Calculated properties

At the r2SCAN+rVV10 level, a free-standing (011) slab of polar orthorhombic (Pca21) ZrO2 with 8 cation layers (polar axis c, with 1 × (O²⁻ added on the positive face and O²⁻ taken off on the negative face) per 38 Å² cell) (remark: not checked against measurements; it may have no barrier to the lower form; only metastable) shows an interlayer spacing between cation layers 7 and 8 (numbered from the positively polarized surface) of 1.709 Å.

At the r2SCAN+rVV10 level, a free-standing (101) slab of polar orthorhombic (Pca21) Hf0.5Zr0.5O2 with 8 cation layers (polar axis along c, alternating Hf and Zr planes, 2 OH⁻ adsorbed on the positive surface and 2 H⁺ on the negative surface per 37 Å² cell) (remark: not checked against measurements; it may have no barrier to the lower form; only metastable) shows an interlayer spacing between cation layers 7 and 8 (numbered from the positively polarized surface) of 1.722 Å.

At the r2SCAN+rVV10 level, a free-standing (101) slab of polar orthorhombic (Pca21) HfO2 with 8 cation layers (c is the polar axis, O adatoms bound as peroxide, 1 per 36 Å² on each surface) (remark: not checked against measurements; it may have no barrier to the lower form; only metastable) shows an interlayer spacing between cation layers 7 and 8 (numbered from the positively polarized surface) of 1.615 Å.